Calculated properties

compound & space group & system & functional & remark & result \\
\hline
4H-SiC & - & sulfur atom occupying a carbon lattice site complexed with a silicon monovacancy (SC–VSi), 4H polytype, charge -1, spin 1/2, on the hexagonal site of C and the quasi-cubic site of Si, about C1 symmetry, nucleus: Si with 4 C at 1.84 to 1.91 Å, 1.84 Å from the atom with the most spin & r2SCAN on HSE06 geometries & - & net spin on the atom (in its Voronoi cell) 0.001 electrons \\
ferroelectric orthorhombic HfO$_{2}$ & - & titanium atom occupying a hafnium lattice site (TiHf), charge -2, spin 1, about C1 symmetry, nucleus: Ti with 7 O at 2.15 to 2.40 Å, part of the defect and with the most spin & r2SCAN on HSE06 geometries & the electron may be partly the host's own & net spin on the atom (in its Voronoi cell) 1.576 electrons \\
diamond cubic Si & - & substitutional gallium impurity complexed with manganese at an interstitial site (Ga$_\text{Si}$–Mn$_\text{i}$), charge 0, spin 2, about Cs symmetry, nucleus: Si with 4 Si at 2.33 to 2.36 Å, 4.82 Å from the atom with the most spin, mean of 2 alike & r2SCAN on HSE06 geometries & - & net spin on the atom (in its Voronoi cell) 0.021 electrons \\
HfZrO$_{4}$ (hafnium zirconium oxide) & Pc, monoclinic & titanium atom occupying a hafnium lattice site complexed with hydrogen at an interstitial site (Ti$_\text{Hf}$–H$_\text{i}$), polar orthorhombic phase, Hf and Zr in alternate (001) planes, charge -3, spin 1, about C1 symmetry, nucleus: Ti with 7 O at 2.18 to 2.42 Å, part of the defect and with the most spin & PBEsol on HSE06 geometries & - & net spin on the atom (in its Voronoi cell) 1.431 electrons \\
C-type Y$_{2}$O$_{3}$ & - & fluorine atom occupying an oxygen lattice site complexed with a fluorine atom occupying an oxygen lattice site (FO–FO), charge -1, spin 1/2, about C1 symmetry, nucleus: Y with 6 O at 2.25 to 2.37 Å, 3.67 Å from the atom with the most spin & HSE06 hybrid DFT & - & net spin on the atom (in its Voronoi cell) 0.127 electrons; net s spin on the atom (in its PAW sphere) 0.005 electrons; net p spin on the atom (in its PAW sphere) 0.021 electrons; net d spin on the atom (in its PAW sphere) 0.060 electrons; net f spin on the atom (in its PAW sphere) 0.004 electrons \\
β-Si3N4 & P63/m & Rh on Si's site, charge 0, spin 1/2, about Cs symmetry, nucleus: Si with 4 N at 1.69 to 1.74 Å, 3.13 Å from the atom with the most spin, mean of 2 alike & PBEsol on HSE06 geometries & - & net spin on the atom (in its Voronoi cell) 0.011 electrons \\
rutile SnO$_{2}$ & - & antimony atom occupying a tin lattice site complexed with a zinc atom occupying a tin lattice site (SbSn–ZnSn), charge +1, spin 1, about C1 symmetry, nucleus: Sn with 6 O at 2.02 to 2.17 Å, 4.92 Å from the atom with the most spin & HSE06 hybrid DFT & - & net spin on the atom (in its Voronoi cell) -0.007 electrons; net s spin on the atom (in its PAW sphere) -0.004 electrons; net p spin on the atom (in its PAW sphere) -0.007 electrons; net d spin on the atom (in its PAW sphere) -0.002 electrons; net f spin on the atom (in its PAW sphere) 0.001 electrons \\
zircon-type HfSiO$_{4}$ & - & silicon antisite on the hafnium site complexed with a titanium atom occupying a hafnium lattice site (SiHf–TiHf), charge -1, spin 1/2, about Cs symmetry, nucleus: Si with 4 O at 1.62 to 1.63 Å, 3.41 Å from the atom with the most spin & PBEsol on HSE06 geometries & - & net spin on the atom (in its Voronoi cell) 0.002 electrons \\